monoclinic Zr<sub>3</sub>S<sub>2</sub>Se<sub>2</sub>Te<sub>2</sub> [No. 5] by HSE06 => theoretical energy band gap 0.7 eV
orthorhombic NiIrTi<sub>2</sub>Si<sub>2</sub>(100) surface [No. 31], t<sub>film</sub> = 3.7 Å by PBEsol => theoretical energy band gap 0.0 eV
rhombohedral ordered TiPtGe<sub>0.5</sub>Si<sub>0.5</sub>(11-20) surface [No. 160], t<sub>film</sub> = 8.3 Å by r²SCANh (remark: doubtful: the step to a band edge, which was taken from another method's bands, may not hold here) => theoretical energy band gap 0.5 eV
Ti2NbHfO8 [P422, tetragonal] by AM05 => theoretical energy band gap 0.0 eV